DFT results

Ni$_2$Al$_3$ (space group No. 164), phosphorus in an interstitial position (P$_{i}$), P takes a site of Al and pushes that atom out, under 1 bar of P2, if no compound forms / PBEsol on rescaled r2SCAN geometries (remark: not checked against measurements; beyond the dilute limit, so only a formal value) / log10 of the phosphorus solubility (atoms per host atom) at 100 °C: 1.6 / log10 of the phosphorus solubility (atoms per host atom) at 400 °C: -1.2
Ni$_3$Al (trinickel aluminide) (space group No. 221), phosphorus in an interstitial position (P$_{i}$), under 1 bar of P2, if no compound forms / r2SCAN (remark: not checked against measurements; run without spin, though r2SCAN would give the crystal moments; beyond the dilute limit, so only a formal value) / log10 of the phosphorus solubility (atoms per host atom) at 100 °C: 0.9